Calculated properties

According to r²SCAN, a Ga atom (with a share of the trapped electrons; neighbours O at 1.89, 1.93 and 1.94 Å; nearest metal Zn at 2.82 Å; 1.9 Å from the defect) at an O vacancy (charge 0; the missing O was bonded to 2 In, 1 Ga and 1 Zn; nearest metals Zn at 1.8 Å, Ga at 1.9 Å, In at 2.6 Å, In at 2.6 Å and Ga at 3.3 Å) in amorphous InGaZnO4 of low density (4.75 g/cm³) (remark: not checked against measurements; a learned potential made the glass; with the core hole its sign may differ) has a Ga 1s binding energy shift in the initial-state approximation, relative to the Ga mean in the pristine film of -0.09 eV and a defect-induced initial-state shift in the Ga 1s binding energy of the same atom of -0.15 eV.